DFT results

The (010) surface of MgMnZn6 (Amm2) (4.1 Å film) was studied in BEEF-vdW, where its net magnetization equals 0.40 μB per atom.